DFT results

Tl2BeI4 (space group P21)
functional: r²SCAN+rVV10
average net Bader charge per Tl atom: 0.63 e
average net Bader charge per Be atom: 1.62 e
average net Bader charge per I atom: -0.72 e